Compound; System; Functional; Remark; Result
substitutional Pd at the Nb site 0.7 Å below the Si-terminated NbSi₂(10-12) surface; -; RPBE on rescaled rev-vdW-DF2 geometries; the same calculation in rev-vdW-DF2 missed its lab check on pure metals; "substitution energy (Pd taken from solid Pd, Nb returned to solid Nb) 0.30 eV; segregation energy (from the like site 4.1 Å deep, negative if this site is favored) -1.42 eV"
sulfur replacing one molybdenum atom 0.1 Å below the tetragonal MoSi₂(110) surface terminated by molybdenum and silicon; S shifts off the site during geometry optimization; rev-vdW-DF2; "this method missed its lab check on pure metals; metastable, as the impurity lies over 1 eV lower away from the site"; "substitution energy (S taken from gaseous H2S minus H2, Mo returned to solid Mo) 0.16 eV; segregation energy (from the like site 4.6 Å deep, negative if this site is favored) -4.41 eV"
TiN(100) with one N at 4.3 Å depth replaced by Sc; Sc shifts off the site during geometry optimization; RPBE on rescaled rev-vdW-DF2 geometries; the same calculation in rev-vdW-DF2 missed its lab check on pure metals; substitution energy (Sc taken from solid Sc, N returned to gaseous NH3 minus 3/2 H2) 9.29 eV
Pt in place of one Si atom 0.3 Å below the Si-terminated C49-TiSi2(021) surface; axes a < c < b; BEEF-vdW on rescaled rev-vdW-DF2 geometries; "the same calculation in rev-vdW-DF2 missed its lab check on pure metals; the real surface would probably be partly covered by its own adatoms"; "substitution energy (Pt taken from solid Pt, Si returned to solid Si) -0.56 eV; segregation energy (from the like site 5.1 Å deep, negative if this site is favored) -0.38 eV"
substitutional H at the Ni site 4.3 Å below the Al-terminated NiAl(100) surface; H at the side of the vacancy, vacancy formation included; rev-vdW-DF2; "this method missed its lab check on pure metals; the clean slab may be magnetic; run without spin, though it may be magnetic"; substitution energy (H taken from gaseous ½ H2, Ni returned to ferromagnetic solid Ni) 1.56 eV
H in place of one Si atom in the top plane of the Si/Ti-terminated TiSi(210) surface; axes b < c < a, H sits at the side of the vacancy, whose formation is included; rev-vdW-DF2; this method missed its lab check on pure metals; "substitution energy (H taken from gaseous ½ H2, Si returned to solid Si) 1.62 eV; segregation energy (from the like site 5.0 Å deep, negative if this site is favored) -0.22 eV"
In in place of one N atom in the top plane of the N-terminated ε-TaN(10-11) surface; In relaxes off the site; RPBE on rescaled rev-vdW-DF2 geometries; "the same calculation in rev-vdW-DF2 missed its lab check on pure metals; metastable, as the impurity lies lower away from the site"; substitution energy (In taken from gaseous InH3 minus 3/2 H2, N returned to gaseous NH3 minus 3/2 H2) -0.25 eV
Ga substituted at the Ru position in non-crystalline Ru₈₀P₂₀; mean across local environments, one per site; DFT-r2SCAN; "not checked against measurements; a learned potential made the glass"; substitution energy (against bulk Ga and bulk Ru) -0.68 eV
Ti₅Si₃(0001) slab with one Pt atom substituted at the Si site 5.1 Å below its Si/Ti-terminated surface; -; BEEF-vdW on rescaled rev-vdW-DF2 geometries; the same calculation in rev-vdW-DF2 missed its lab check on pure metals; substitution energy (Pt taken from solid Pt, Si returned to solid Si) 0.64 eV
substitutional Ir at a lattice site 4.0 Å below the ferromagnetic Co(0001) surface; -; RPBE on rescaled rev-vdW-DF2 geometries; the same calculation in rev-vdW-DF2 missed its lab check on pure metals; substitution energy (Ir taken from solid Ir, Co returned to ferromagnetic solid Co) 0.07 eV
NiSi(010) slab with one I atom substituted at the Ni site 5.0 Å below its Ni/Si-terminated surface; cell edges b₀ < a₀ < c₀; RPBE on rescaled rev-vdW-DF2 geometries; "the same calculation in rev-vdW-DF2 missed its lab check on pure metals; metastable, as a structure with a displaced host atom lies lower"; substitution energy (I taken from gaseous HI minus ½ H2, Ni returned to ferromagnetic solid Ni) 6.54 eV
Rh-doped stepped Mo(321) (one dopant atom on the Mo site 2.3 Å below the surface); -; r2SCAN+rVV10 on rescaled rev-vdW-DF2 geometries; the same calculation in rev-vdW-DF2 missed its lab check on pure metals; "substitution energy (Rh taken from solid Rh, Mo returned to solid Mo) 0.90 eV; segregation energy (from the like site 4.0 Å deep, negative if this site is favored) 0.37 eV"
In_Sc in ScSi(010) (Sc-terminated, top-plane site); b > a > c, In off-site after relaxation; RPBE on rescaled rev-vdW-DF2 geometries; "the same calculation in rev-vdW-DF2 missed its lab check on pure metals; run without spin, though it may be magnetic"; "substitution energy (In taken from gaseous InH3 minus 3/2 H2, Sc returned to solid Sc) -0.07 eV; segregation energy (from the like site 4.8 Å deep, negative if this site is favored) -1.14 eV"
single S-for-Ru substitution in the terminating Al/Ru plane of RuAl(110); S shifts off the site during geometry optimization; rev-vdW-DF2; "this method missed its lab check on pure metals; metastable, as the impurity lies lower away from the site"; "substitution energy (S taken from gaseous H2S minus H2, Ru returned to solid Ru) -1.28 eV; segregation energy (from the like site 4.2 Å deep, negative if this site is favored) -2.51 eV"
Al-terminated Al₃Ta(110) surface with one Al atom at 5.3 Å depth replaced by Pd; -; r2SCAN+rVV10 on rescaled rev-vdW-DF2 geometries; the same calculation in rev-vdW-DF2 missed its lab check on pure metals; substitution energy (Pd taken from solid Pd, Al returned to solid Al) -0.13 eV
substitutional Pd at the Ir site 0.6 Å below the Si-terminated IrSi(011) surface; cell edges b₀ < a₀ < c₀; RPBE on rescaled rev-vdW-DF2 geometries; the same calculation in rev-vdW-DF2 missed its lab check on pure metals; "substitution energy (Pd taken from solid Pd, Ir returned to solid Ir) -0.20 eV; segregation energy (from the like site 3.5 Å deep, negative if this site is favored) -0.12 eV"